{"compound": "amorphous In-Ga-Zn oxide (In:Ga:Zn = 1:4:1)", "system": "Zn atom (bonded to 4 O; 3.22 Å from the defect) at interstitial H (charge -1; as a hydroxyl; nearest metals Zn at 2.7 Å, In at 2.7 Å, In at 3.1 Å, Zn at 3.2 Å and Ga at 3.3 Å)", "method": "r2SCAN", "remark": "not checked against measurements; a learned potential made the glass; metals trap two of the electrons, and in HSE06 such forms are almost never as stable as charge +1; without the cell's charged background, about 0.2 eV higher per unit of positive charge; with the core hole its sign may differ", "initial-state Zn 1s core-level binding energy shift relative to the Zn average in the defect-free film [eV]": 0.16, "ΔE_B(Zn 1s, initial state) with respect to the same site in the defect-free cell [eV]": -0.09}
{"compound": "rutile TiO2", "space_group": "P42/mnm", "system": "Rh on Ti's site, net spin 3 μB at charge +2 and 2 μB at charge +1", "method": "r2SCAN + one-dimensional multiphonon theory with HSE06 coupling", "remark": "depends on the cell's size; the host also self-traps holes; from an extrapolated curve; other routes probably dominate; such values missed their lab check badly, and real capture can be far faster", "σ_p(T = 300 K) for direct multiphonon capture of a hole at a defect of charge +1 [cm²]": 1.1e-19}
{"compound": "interstitial hydrogen in amorphous indium germanium oxide (In:Ge = 5:1)", "system": "simulation cell of 155 atoms, sample ID 4", "method": "HISS + transition-state theory with r2SCAN prefactors", "remark": "a learned potential made the glass; the activation energy is too high, to judge by measurements on In-Ga-Zn oxides", "activation energy of the defect diffusion coefficient, charge +1, 100–400 °C [eV]": 1.10, "base-10 logarithm of the diffusivity prefactor D_0 in cm²/s in the +1 charge state, 100–400 °C": -1.7}
{"compound": "Hf2Si2O5N2 glass", "system": "reaction Si-O + HCl → Si-Cl + H-O of one molecule with one Si-O bond, at one 1.6 Å bond picked for a low transition state and for a low product, with the attacked Si bonded to 3 O and 1 N, and the leaving O to 1 Si and 1 Hf at an angle of 137° to the bond", "method": "transition-state theory on r2SCAN+rVV10", "remark": "not checked against measurements; a learned potential made the glass; the search is unsure in glasses with a metal; the attacked bond doesn't fully break; a higher saddle may lie on the way; no tunnelling or back reaction", "lg r at 400 °C (reaction frequency r per bond in s⁻¹, gas uptake equilibrated at 1 bar)": 0.8, "lg r at 900 °C (reaction frequency r per bond in s⁻¹, gas uptake equilibrated at 1 bar)": 2.7}
{"compound": "amorphous SiO2 with 4.1 F per nm²", "system": "etch step (*O)2SiF2 + HF(g) → (*O)SiF3 + *OH (HF breaking the Si-O back bond; once the site has reacted with 1 HF), at the Si that starts bonded to F at 1.56, F at 1.57, O at 1.60 and O at 1.60 Å, whose 1.60 Å bond breaks, 1.45 nm² cell", "method": "r2SCAN+rVV10", "remark": "one patch of a glass that a learned potential made; one site of one small amorphous model; the surface is metastable, as it has a lower form; charges from the smooth valence density", "Σq_Bader (gas-derived atoms, TS) [e]": -0.08, "sum of the Bader charges of the atoms from the gas phase (products adsorbed) [e]": -0.13}
{"compound": "InGaAs2", "system": "recoiling Ga atom, CuAu-ordered zinc blende structure, bonded to 4 As, 144-atom cell at 0 K, kicked about 3° off [-1-1-1], 68° from pointing at a bonded neighbour, on a line that passes 2.2 Å from the In atom 3.5 Å ahead, one trajectory after a recoil of 7.57 eV", "method": "PBEsol on r2SCAN geometries", "remark": "not checked against measurements", "trajectory maximum of E_pot − E_pot(perfect crystal) [eV]": 5.61}
{"compound": "hexagonal lanthanum(III) oxide", "space_group": "P-3m1", "system": "Sr on the La site complexed with Hf on the La site, ground-state structure at each charge state q", "method": "r2SCAN", "remark": "the supercell may bias an open shell's anisotropy; unreliable, as a carrier is only weakly bound; not checked against measurements", "∂E^f/∂ε_biax, (001) plane, tensile ε > 0, q = -1, E_F = VBM [meV/%]": 51, "strain derivative of the defect formation energy for uniaxial stress along [100] (tensile strain positive), charge state -1, E_F at the VBM, minimum over defect orientations [meV/%]": 5, "maximum strain derivative of the defect formation energy over orientations, uniaxial tension along [100], charge state -1, Fermi level at the VBM [meV/%]": 14}
{"compound": "amorphous ZrO2", "system": "reaction Zr-O + H2S → Zr-SH + H-O of one molecule with one Zr-O bond, at one 2.23 Å bond picked for a low transition state, with the attacked Zr bonded to 6 O, and the leaving O to 4 Zr at angles of 96°, 100° and 121° to the bond", "method": "PBE0-D3(BJ) on r2SCAN+rVV10 geometries", "remark": "barely checked against measurements; a learned potential made the glass; other bonds change too; probably about 0.2 eV too low, to judge by coupled cluster on molecules; the search is unsure in glasses with a metal; the attacked bond doesn't fully break", "E(TS) − E(free molecule) − E(empty glass) [eV]": 0.91}
{"compound": "vapor-phase conversion of TiF4 and In(CH3)3 into Ti(CH3)F3 and In(CH3)2F by exchange of ligands", "method": "PW6B95-D3(BJ)//ωB97X-D3(BJ)", "remark": "not checked against measurements; the saddle lies below the separated products; a lower saddle may exist", "enthalpy of activation at 298 K (singlet pathway, from separated reactants) [kJ mol⁻¹]": -1.5}
{"compound": "free-standing (111) slab of nonpolar orthorhombic (Pbcn) HfO2 with 5 cation layers", "system": "indexing cell: 4.9 × 5.7 × 5.2 Å, surface substitution: O → 2 F, count on each face: 2 per 48 Å² cell", "method": "PBEsol on r2SCAN+rVV10 geometries", "remark": "not checked against measurements; the bare film is only metastable", "reaction energy ΔE_r of the pristine film with HF, releasing H2O, per O replaced by 2 F (negative if favourable) [eV]": -2.327}
{"compound": "near-interface oxygen vacancy in a-Y2O3/a-SiO2", "system": "at a depth of 5.3 Å in amorphous Y2O3 from interface 1, 3-fold coordinated by Y", "method": "HSE06", "remark": "one site in one model; a lower structure may be missing; this method missed its lab check", "U_eff (q = +1) [eV]": 0.54}
{"compound": "OsAl", "space_group": "Pm-3m", "system": "Li on the Al site, chemical potentials bounded by the elemental phases or spontaneous vacancy formation, competing compounds not considered", "method": "optB86b-vdW on r2SCAN geometries", "remark": "not checked against measurements", "heat of solution of bulk lithium at the Os-rich limit [eV]": 1.42, "heat of solution of bulk lithium at the Al-rich limit [eV]": 2.15}
{"compound": "4H-SiC slab with a bare (11-20) face", "system": "N atom (in C4H12NSi; bonded to 2 C and Si, and to Si of the surface) of reacted SiMe3(NMe2) (split into C4H12NSi (on C and Si) and CH3 (on Si)), coverage 0.93 × 10¹⁴ cm⁻²", "method": "HSE06 ΔSCF on r2SCAN+rVV10 geometries", "remark": "its lab check passed, but had no case like this; other products may be lower", "N 1s binding energy (referenced to the vacuum level of the adsorbate-free surface, calibrated to one measured line) [eV]": 405.65}
{"compound": "AlCl3* → AlCl2* + Cl* on Al/Ni-terminated NiAl(110) with 8.5 preadsorbed CO per nm²", "system": "periodic surface cell of 0.94 square nanometres", "method": "rev-vdW-DF2", "remark": "this method missed its lab check on clean surfaces' barriers; the barrier may be too high, as the path starts above the reactants' lowest state; the saddle has no imaginary mode on a rigid slab; any barrier to entering the layer is left out", "E_TS − E(gas-phase reactant) [eV]": -0.22}
{"compound": "zinc-blende indium(III) phosphide", "system": "O on the P site complexed with Cd on the In site, charge 0, atom: P with 3 In at 2.53 to 2.56 Å and 1 Cd at 2.54 Å, 2.5 Å from the defect", "method": "r2SCAN", "remark": "HSE06 may give another structure", "P Bader charge q (ground state) [e]": -0.82, "Δq_Bader(P) relative to the pristine bulk [e]": 0.00}
{"compound": "Ta2N", "space_group": "P-31m", "system": "La migration by the vacancy mechanism, on Ta's site, paired with a vacancy of Ta", "method": "optB86b-vdW on r2SCAN geometries", "remark": "the same calculation in r2SCAN missed its lab check", "diffusion activation energy at constant vacancy concentration [eV]": 3.25}